DFT results

compound; space group; system; theory; remark; result
HfZrTi2N4; P4/mmm; -; SCAN+rVV10; -; DOS within ~0.4 eV of EF 0.425 states/eV per atom
SrCa4Mg(110); P4/mmm; film 8.5 angstroms in thickness; PET-MAD-S 1.6 (machine-learned potential); -; surface formation energy 0.51 J/m2
Co3Ni2Al5; -; (101) film, about 11 Å thick ({510} on the underlying cubic axes), with In for the outermost Al; r2SCAN meta-GGA; -; "DOS within ~0.2 eV of EF 0.412 states/eV per atom; spin polarisation of the electronic states near the Fermi level 2.85 %; highest spin magnetic moment among all atomic sites 1.765 μB"
CrZn4; I4/m; (110) surface, 4.2 Å film; r2SCAN meta-GGA; -; magnetic moment 0.65 Bohr magnetons per atom
LaOAt; P4/nmm; -; rev-vdW-DF2; -; calculated lowest direct band-gap energy E_dir 2.898 eV
TiAlV2C4; C2/m; (010) surface, 7.4 Å film; r2SCAN meta-GGA; -; surface formation energy 3.19 J/m2
WMoRh2; Pmm2; neutral Rh-on-Mo antisite defect, 32 atoms per supercell, pure elements as reference; DFT (PBEsol); -; defect formation energy -0.29 eV
TiMnRhSn; F-43m; neutral Ti vacancy defect, 32 atoms per supercell, pure elements as reference; r2SCAN meta-GGA; doubtful: it includes the strain energy of another functional's geometry; defect formation energy 2.16 eV
K2NiF4-type dicalcium silicate; -; Mg atom occupying a Ca lattice site, 1/10 substitution; SevenNet-l3i5+D3(BJ) (machine-learned potential); -; substitution energy E_sub 1.92 eV
SnGe3Se3Te; R3m; Cu atom occupying a Sn lattice site, 1/4 substitution; r2SCAN meta-GGA; doubtful; substitution energy E_sub 0.40 eV
Pd6Au2Ag; C2/m; -; HSE06 hybrid DFT; -; DOS within ~0.2 eV of EF 0.601 states/eV per atom
Ta3WTi2C6; P-1; neutral W-on-Ti antisite defect, calculated in a cell of 24 atoms; HSE06 hybrid DFT; -; DOS within ~0.4 eV of EF 0.246 states/eV per atom
MgHf3Pt2; Pmc21; -; MACE-MPA-0 (machine-learned potential); -; incompressibility 127 GPa
In2SnTe; I-42d; neutral In-on-Sn antisite defect, calculated in a cell of 32 atoms; r2SCAN meta-GGA; doubtful: the moment doesn't fit the electron count, so bands are partly filled on this k-mesh; "M_tot per cell 0.753 μB; highest spin magnetic moment among all atomic sites 0.079 μB"
K2SrNiN6O12; Fm-3; neutral Sr-on-K antisite defect, calculated in a cell of 44 atoms; PBEsol+U; -; "M_tot per cell 4.999 μB; highest spin magnetic moment among all atomic sites 1.568 μB"
RhPtGe2; Pmn21; -; r2SCAN meta-GGA; -; "a-axis lattice constant 3.627 Å; b lattice parameter 5.555 Å; unit-cell edge length c 6.242 Å; density ρ 11.70 g/cm3; average nearest-neighbor distance ⟨dNN⟩ 2.470 Å; minimum nearest-neighbour distance 2.458 Å"